* monoclinic CaBi2MgCdI2Br10 (C2): HSE06 hybrid DFT computed band-gap energy 3.5 eV
* monoclinic Cs12Ag5BiAuTa5Te22Se2 (C2): HSE06 hybrid DFT computed band-gap energy 1.0 eV
* orthorhombic CaLa31O32Se8S16 (Pmm2): r2SCAN meta-GGA computed band-gap energy 1.0 eV
* In4(P2O7)3 (C2): r2SCAN meta-GGA computed band-gap energy 4.2 eV